DFT results

O vacancy near the interface of a SiO2 layer on the polar faces of GaN, 4.1 Å into the amorphous SiO2 from interface 2, the N face, (000-1), of GaN against SiO2, at a site bonded to 2 Si by r²SCAN (remark: one site in one model; the same calculation in HSE06 missed its lab check) => transition level above valence band of GaN (+2/0) 0.36 eV
an N vacancy near the interface of Al2O3 on GaN(0001), 1.5 Å into the GaN from interface 1, the Ga face, (0001), of GaN against Al2O3 by r²SCAN (remark: one site in one model; a metastable level in HSE06; the defect moves or rebonds away from this site; includes a wider rearrangement of the stack; the same calculation in HSE06 missed its lab check) => transition level above valence band of GaN (+3/+2) 1.34 eV, transition level above valence band of GaN (+2/+1) 0.40 eV